Computed values

formula	symmetry	system	method	remark	result
Pt5Rh	P-62m, #189	-	PBEsol	doubtful	density of states within about 0.2 eV of the Fermi energy 2.000 states/eV per atom; bare in-plane plasma frequency ω_p,ab 6.908 eV
ε-tantalum nitride	P-62m, #189	at 6 GPa	r2SCAN	-	density of states within about 0.2 eV of the Fermi energy 0.083 states/eV per atom
Mo2SnS6	P-3m1	on the lattice of Hf2SnS6	rVV10	-	density of states within about 0.2 eV of the Fermi energy 0.576 states/eV per atom; near-E_F spin polarization 80.04 %; maximum spin magnetic moment on a single atom 1.641 μB
ZrRhPdAu	Pmmm, #47	+0.8% uniaxial strain along [010]	HSE06	-	density of states within about 0.2 eV of the Fermi energy 0.132 states/eV per atom; strain-induced change in total energy 0.656 meV atom⁻¹; axial stress under uniaxial loading (tensile positive) 1.573 GPa
Sc3SeS	P2/m	on the lattice of In3SeS	vdW-DF3-opt2	-	density of states within about 0.2 eV of the Fermi energy 0.949 states/eV per atom
Sr2GaAuN	P4/mmm, #123	-	SCAN+rVV10	-	density of states within about 0.2 eV of the Fermi energy 0.469 states/eV per atom
V5Mo	P-3m1	+1.2% biaxial strain in the (0001) plane	WC	-	density of states within about 0.2 eV of the Fermi energy 1.418 states/eV per atom
Ta3Nb4	I4/mmm, #139	-0.8% biaxial strain in the (001) plane	r2SCAN+SOC	-	density of states within about 0.2 eV of the Fermi energy 1.413 states/eV per atom; strain-induced change in total energy 1.757 meV atom⁻¹; average in-plane normal stress (+ tensile, − compressive) -1.742 GPa
LiPd2Sn	Fm-3m, #225	-	LDA	-	density of states within about 0.2 eV of the Fermi energy 0.387 states/eV per atom; mean Fermi speed 8.823 10⁵ m/s
RhSn2	Fm-3m	-2% biaxial strain in the (001) plane	HISS	-	density of states within about 0.2 eV of the Fermi energy 0.277 states/eV per atom; mean Fermi speed 10.61 10⁵ m/s; strain-induced change in total energy 9.323 meV atom⁻¹; average in-plane normal stress (+ tensile, − compressive) -3.349 GPa
InGa3PSb3	P3m1, #156	-	HSE06	-	density of states within about 0.2 eV of the Fermi energy 0.041 states/eV per atom
RbSrMgIn	F-43m, #216	-	r2SCAN+rVV10	-	density of states within about 0.2 eV of the Fermi energy 0.920 states/eV per atom; mean Fermi speed 4.379 10⁵ m/s
Ru2NiAl3	Cmmm, #65	-	HISS	-	density of states within about 0.2 eV of the Fermi energy 0.167 states/eV per atom
Mg3Sc4Ta	P4/mmm, #123	-	r2SCAN+rVV10+SOC	-	density of states within about 0.2 eV of the Fermi energy 0.958 states/eV per atom
Hf2TaN2	R-3m, #166	-	OFR2	-	density of states within about 0.2 eV of the Fermi energy 0.349 states/eV per atom
Au2SnSb	R-3m, #166	+1.5% biaxial strain in the (11-20) plane	r2SCAN	-	density of states within about 0.2 eV of the Fermi energy 0.450 states/eV per atom; mean Fermi speed 10.24 10⁵ m/s; strain-induced change in total energy 2.645 meV atom⁻¹; average in-plane normal stress (+ tensile, − compressive) 1.207 GPa